Computed values

zinc-blende SiGe in F-43m, point defect Nb_Si, an ordered alloy, charge -1, spin 1, about Td symmetry, nucleus: Si with 4 Ge at 2.38 to 2.40 Å, 3.96 Å from the atom with the most spin, mean of 12 alike / r2SCAN on HSE06 geometries (remark: the isotropic part lacks core polarization) / isotropic ²⁹Si hyperfine parameter A_iso: -24.8 MHz / ²⁹Si anisotropic hyperfine parameter b (with A∥ = a + 2b): -0.80 MHz